clean RuAl(110) slab, surface Ru atom (bonded to 6 Al and 4 Ru, and to S of the adsorbate; 0.2 Å above the adsorbate-free surface's top heavy atom; one of 2 alike) beside reacted SF4 (split into FS (on Ru), F (on Al) and 2 × F (on Al and Ru)), adsorbate coverage of 1.00 per nm² by RPBE ΔSCF on r2SCAN+rVV10 geometries (remark: its lab check passed, but had no case like this; its calibration, in a metal, may not carry over; other products may be lower) -> EB(Ru 3d5/2) (EF = 0, calibrated to one experimental line) 279.09 eV
Ru(0001)-p(2×2)-O (θ = 1/4, hcp sites), surface Ru atom (bonded to 9 Ru, and to O and C of the adsorbate; 1.2 Å below the adsorbate-free surface's top heavy atom; one of 3 alike) beside intact adsorbed tricarbonyl(2,3-dimethylbutadiene)ruthenium, adsorbate coverage of 0.99 per nm² by r2SCAN ΔSCF on r2SCAN+rVV10 geometries (remark: its lab check passed, but had no case like this; at best metastable, as a reacted form is lower) -> EB(Ru 3d5/2) (EF = 0, calibrated to one experimental line) 279.83 eV, Ru 3d5/2 relative binding energy (substrate line set to zero) -0.16 eV, Ru 3d5/2 initial-state shift vs. the substrate line -0.15 eV, ΔBE_final(Ru 3d5/2) vs. substrate peak -0.01 eV